{"compound": "monoclinic Ti3CuAl2", "space_group": "#10", "system": "+6.75% shear deformation between [001] and [010]", "method": "PBEsol", "density of states within about 0.4 eV of the Fermi level [states/eV per atom]": 0.961, "energy relative to the unstrained cell [meV/atom]": 13.95, "shear stress [GPa]": 4.349}